First-principles data

Q: What does r²SCAN give for a (110)-oriented tetragonal Ga2GeSe surface (I-42d, tetragonal) (film thickness 6.1 Å)?
A: The surface energy σ is 0.67 J/m^2.